Simulation summary

DFT-r2SCAN run on Ba3Pd3In [No. 63] finished: reflectance at 450 nm = 42 %, reflectance at 550 nm = 45 %, reflectance at 633 nm = 48 %, reflectance at 650 nm = 49 %
r2SCAN+rVV10 run on C18H17N3OS [No. 2] finished: energy spacing of the two uppermost valence bands = 0.11 eV
r2SCAN+U run on Cr2SnTeO8 [No. 65] finished: Te 5s orbital occupancy per atom = 0.7, DOS-weighted average of E − E_VBM over occupied Te 5s states = -11.05 eV, Te 5p orbital occupancy per atom = 1.2, DOS-weighted average of E − E_VBM over occupied Te 5p states = -6.93 eV, O 2p orbital occupancy per atom = 5.0, DOS-weighted average of E − E_VBM over occupied O 2p states = -3.78 eV
DFT-r2SCAN run on Ti2VAl [No. 63] finished: Ti 3d orbital occupancy per atom = 2.9, DOS-weighted average of E − E_F over occupied Ti 3d states = -1.47 eV, V 3d orbital occupancy per atom = 3.8, DOS-weighted average of E − E_F over occupied V 3d states = -1.60 eV, Al 3p orbital occupancy per atom = 2.7, DOS-weighted average of E − E_F over occupied Al 3p states = -2.41 eV
r2SCAN+rVV10 run on Ba4PN [No. 10] finished: principal component of the electric field gradient at the phosphorus site = 1.56 ×10²¹ V/m², phosphorus electric field gradient (EFG) asymmetry parameter = 0.89, principal component of the electric field gradient at the nitrogen site = -0.61 ×10²¹ V/m², nitrogen electric field gradient (EFG) asymmetry parameter = 0.72, magnitude of the N quadrupole coupling constant = 0.302 MHz, highest nuclear quadrupole resonance frequency of nitrogen = 0.280 MHz
DFT-r2SCAN run on LaScGa [No. 63] finished: calculated energy band gap = 0.00 eV
DFT-r2SCAN run on TaNb14Al [No. 123] finished: reflectance at 450 nm = 53 %, reflectance at 550 nm = 56 %, reflectance at 633 nm = 66 %, reflectance at 650 nm = 68 %
DFT-r2SCAN run on Ce2IrIn8 [No. 123] finished: ε_2^inter(3 eV) = 12, ε_2^inter(5 eV) = 8.3